Computed values

amorphous HfO2 with 6.7 F/nm², ligand transfer F* + HI → I* + HF, which hands I to a top Hf atom (originally bonded to 5 F and 1 O), 1.19 nm² cell by RPBE//r2SCAN+rVV10 (remark: not checked against measurements; one patch of a glass that a learned potential made; the surface is metastable, as it has a lower form) -> energy of the most strongly bound state found (relative to the separated reactants) -0.01 eV, reaction energy (from the most strongly bound state found to the separated products) 0.54 eV